Computed values

Crystal	Symmetry	Case	Method	Remark	Result
gas-phase reaction Al(iPr-amd)(CH3)2 → Al(CH3CH(CH3)NC(CH2)NCH(CH3)CH3)(CH3) + CH4	-	iPr-amd: N,N'-diisopropylacetamidinate	r2SCAN+rVV10//PBE0-D3(BJ)	the same calculation in ωB97M-V missed its lab check on main-group barriers	activation enthalpy at 298 K (one step) 234.7 kJ/mol
H at an interstitial site in amorphous In-Ga oxide (In:Ga = 1:5 at. ratio)	-	charge state -1, H bonded to two In atoms (1.90 and 2.11 Å), closest O 2.47 Å away from H	r2SCAN meta-GGA	a learned potential made the glass; this method's wavenumbers just missed their lab check	highest harmonic wavenumber of H 1193 cm-1; Bader charge of H -0.45 e
near-interfacial oxygen vacancy in the Si2N2O/Si(001) system	-	2.8 Å from interface 2 in a-Si2N2O, coordinated by 2 Si	HISS	one site in one model; the same calculation in HSE06 missed its lab check	effective correlation energy U (charge +1) -0.49 eV
cobalt	Fm-3m	isolated [100] wire in vacuum, 0.73 nm in diameter,, 14 atoms per unit cell, T = 300 K, transport along the wire axis	RPBE on rescaled PBEsol geometries	not checked against measurements	ballistic conductance (Fermi level shifted by -0.2 eV) 8.07 G₀; ballistic conductance (Fermi level shifted by -0.1 eV) 6.47 G₀; ballistic conductance (Fermi level shifted by +0.1 eV) 5.26 G₀; ballistic conductance (Fermi level shifted by +0.2 eV) 6.84 G₀
gas-phase reaction BH2I → BH2 + I	-	-	a collision-limit estimate on ωB97M-V//PBE0-D3(BJ) with Lindemann falloff	not checked against measurements	log10 of an upper bound on the rate constant in s⁻¹ (300 °C, in 100 Pa of N2) -20.6
reaction Ti(CH3CH(CH2)CH3)CpCl2* + H* → TiCpCl2* + CH3CH(CH3)CH3* on Al-terminated γ-TiAl(110)	-	-	optB88-vdW//rev-vdW-DF2	this method puts whole depositions too far uphill	reaction energy (each species adsorbed separately) -0.86 eV
MoOF2* dissociation to MoOF* + F* at the (110) surface of molybdenum	-	-	r2SCAN+rVV10//rev-vdW-DF2	the same calculation in rev-vdW-DF2 missed its lab check	activation barrier from the adsorbed reactant 0.48 eV
beta-silicon nitride	P6_3/m	V_N, N Wyckoff position 6h, defect charge: +1	r2SCAN + T-matrix	not checked against measurements; the defect's scattering is probably a little low; a weak resonance can come from the cell's size; this method makes the pure crystal's conductivity far too high; a lower structure may have been missed; this charge state may not be the stable one	resonant phonon-scattering frequency 4.4 THz
Br/Al3Ta(110) adlayer system with atomic Br on the Al termination	-	1.4 nm² surface supercell	r2SCAN+rVV10//rev-vdW-DF2	not checked against measurements; lies above a mixture of thinner and denser layers in rev-vdW-DF2	mean formation energy per adsorbate (5.7 per nm², against Br2(g)) -2.02 eV
Si(111), with one H on each top Si atom	-	etch step (*Si)3SiH + H2O(g) + H2O(g) → (*Si)3Si(OH) + H2(g) + H2O(g) (H2O replacing H, with a second H2O as the proton's relay), 1.15 nm² cell	ωB97M-V//r2SCAN+rVV10	not checked against measurements	co-adsorption energy of both molecules before reaction (negative if bound) -0.48 eV; reaction energy (from the separated reactants to the separated products) -0.54 eV; reaction energy (from the separated reactants to the adsorbed products, before desorption) -0.86 eV; desorption energy of both gaseous products 0.32 eV
Ge–H oxidation in GeH2(SiH3)–H (SiGe cluster model) by H2O2(aq)	-	single-step oxidation in 1 M etchant, 3 extra water molecules treated explicitly	r2SCAN-D4/SMD//B3LYP-D4	this method missed its lab check	Gibbs energy of the reactant complex relative to the separated reactants (25 °C) 28.3 kJ/mol; Gibbs energy of the transition state relative to the separated reactants (Ge-O forms, H-O forms, Ge-H breaks, O-O breaks and 4 H transfers, 25 °C) 92.1 kJ/mol; Gibbs energy of the product complex relative to the separated reactants (25 °C) -335.2 kJ/mol
a free-standing (100) film of 8 cation layers cut from polar orthorhombic (Pca21) Hf0.5Zr0.5O2	-	polar axis c, Hf and Zr in alternate planes, with 2 H2O taken up on each face per 26 Å² cell	r2SCAN+rVV10	not checked against measurements	effective coordination number in cation layer 7 (counted from the polarization's positive face) 6.7; effective coordination number in cation layer 8 (counted from the polarization's positive face) 6.5
hydroxylated m-ZrO2(-111), bridging OH coverage 4.5 nm⁻²	-	reaction O-H* + Ru(tmm)(CO)3 → O-Ru(CO)3(tmm·H)* (Ru(tmm)(CO)3 = tricarbonyl(trimethylenemethane)ruthenium) at a full inhibitor layer of 3-hexyne (bound by hexyne + H* → C6H11*; 3.0 per nm²), less one molecule per cell,, 1.33 nm² supercell, gas pressure 10 Pa	transition-state theory on optB88-vdW//r2SCAN+rVV10	not checked against measurements; the reference layer relaxed to a lower form; with estimated vibrations	Arrhenius activation energy of the reaction from the adsorbed state (250 °C) 1.35 eV; log10 of the rate constant of the reaction from the adsorbed state in s⁻¹ (250 °C) 0.1; log10 of the reverse rate constant in s⁻¹ (250 °C) 2.1; log10 of the forward rate per site in s⁻¹, ignoring the reverse reaction (250 °C) -7.2
amorphous InGaZnO4 with an O vacancy	-	independent structural model 8 with 168 atoms	DD-PBE0 + transition-state theory with r2SCAN prefactors	a learned potential made the glass; not checked against measurements; corrected for the glass's own relaxation; a lower path may be missing	log10 of the defect's diffusivity in cm²/s (at 100 °C, Fermi level at the conduction band minimum, with trapping at charge 0) -28.8; log10 of the defect's diffusivity in cm²/s (at 200 °C, Fermi level at the conduction band minimum, with trapping at charge 0) -22.8; log10 of the defect's diffusivity in cm²/s (at 300 °C, Fermi level at the conduction band minimum, with trapping at charge 0) -19.0; log10 of the defect's diffusivity in cm²/s (at 400 °C, Fermi level at the conduction band minimum, with trapping at charge 0) -16.3
reaction Ni(CH2CHCH2)(Cp)* + H* → Ni(Cp)* + CH3CHCH2* on Si-terminated NiSi2(111)	-	-	optB88-vdW//rev-vdW-DF2	this method puts whole depositions too far uphill	reaction energy (each species adsorbed separately) -1.33 eV
Cu2O(100) with a bridging OH density of 5.6 nm⁻², as a model of the native oxide on Cu	-	reaction Ru(EtCp)2 → C14H17Ru* + H* (by C-H scission; Ru(EtCp)2 = bis(ethylcyclopentadienyl)ruthenium) at a full inhibitor layer of aniline (bound by aniline + OH* → C6H6N* + H2O; 4.2 per nm²), 1.43 nm² supercell, gas pressure 10 Pa	transition-state theory on rev-vdW-DF2//r2SCAN+rVV10	not checked against measurements; a surface atom is drawn up, over an unknown barrier; from a constrained structure, not a true saddle; with estimated vibrations	Arrhenius activation energy of the reaction from the adsorbed state (250 °C) 3.34 eV; log10 of the rate constant of the reaction from the adsorbed state in s⁻¹ (250 °C) -18.2; log10 of the reaction probability per collision (250 °C) -31.6